DFT results

Formula, Space group, System, Functional, Volume per atom [Å³/atom]
Zr₆PdSi₂, "P6̄2m, No. 189", -, DFT-HSE06, 20
In₃AlN₃Sb, "R3m, No. 160", -, DFT-HSE06, 18
In₃GaAlAs₅, "Imm2, No. 44", -, DFT-PBEsol, 26
Sc₃NiCu₂, "Cmmm, No. 65", +3% biaxial strain parallel to (001), PET-OMat-S (machine-learned potential), 17
zinc-blende SiGe, -, -, DFT-r2SCAN, 21
Pb₂SnSTe₂, "Cm, No. 8", -, DFT-PBEsol, 30
TaCu3, Pm-3m, -, DFT-PBEsol, 13
AgAlSTe, Cc, -, BEEF-vdW, 27